Calculated properties

- 4H-SiC (P63mc), Mg-Ti pair (Mg_{Si}–Ti_{Si}), 4H polytype, charge -1, spin 1/2, on the quasi-cubic site of Si and the quasi-cubic site of Si, about C1 symmetry, nucleus: C with 3 Si at 1.85 to 1.87 Å and 1 Mg at 2.18 Å, with the most spin: DD-PBE0 on HSE06 geometries isotropic HFCC for ¹³C 39.8 MHz, dipolar part of the ¹³C hyperfine interaction, (A∥ − A_iso)/2 48.4 MHz, integrated spin magnetization in the atom's Voronoi volume 0.509 electrons
- C (Fd-3m), Hg on C's site, charge 0, spin 1, about C2v symmetry, nucleus: C with 4 C at 1.50 to 1.57 Å, 1.5 Å from the atom with the most spin, mean of 2 alike: HSE06 isotropic HFCC for ¹³C -7.78 MHz, dipolar part of the ¹³C hyperfine interaction, (A∥ − A_iso)/2 0.75 MHz, integrated spin magnetization in the atom's Voronoi volume 0.007 electrons, N_s↑ − N_s↓ in the atom's PAW sphere -0.002 electrons, p-projected spin magnetization within the atom's PAW sphere -0.006 electrons